Computed values

With DFT-PBEsol, we obtain for Hg6S3Se2Te (P31m, no. 157) a formation energy of -0.17 eV/atom.